Calculated properties

compound	functional	remark	migration barrier of the Sn_Ru–V_Ru complex [eV]
Sn diffusion in bulk hcp Ru	RPBE	the same calculation in r2SCAN missed its lab check	2.34